{"formula": "titanium ruthenium germanide (TiRuGe)", "sg": "#129", "case": "Si substitutional on Ge, 1 of 8 replaced", "xc": "rev-vdW-DF2", "density of states within about 0.4 eV of the Fermi level [states/eV per atom]": 0.558}
{"formula": "tetragonal GeO₂", "case": "(101) slab, 9.7 Å thin film", "xc": "PBE+D3(BJ)", "remark": "doubtful: it includes the strain energy of another functional's geometry", "surface energy [J/m²]": 1.9}
{"formula": "cobalt nickel silicide (CoNiSi₄)", "sg": "#129", "case": "(100) slab, 7.5 Å thin film", "xc": "DFT-PBEsol", "density of states within about 0.2 eV of the Fermi level [states/eV per atom]": 0.409}
{"formula": "PbSiGe₂", "sg": "#160", "case": "(112̄0) slab, 12.7 Å thin film", "xc": "DFT-PBE", "work function [eV]": 4.5}